First-principles data

r²SCAN gives Sb impurity in tetragonal Ti<sub>2</sub>N (space group P4<sub>2</sub>/mnm) (rich limits set by the pure elements or spontaneous vacancies, ignoring other compounds) (remark: this method missed its lab check; may not be converged with the cell's size; this route is in doubt) a Q (V_Ti mechanism, equilibrium, Ti-rich, from the most stable site) of 4.20 eV and a N-rich equilibrium activation enthalpy of diffusion via V_Ti, with its most stable site as the zero of energy of 2.00 eV.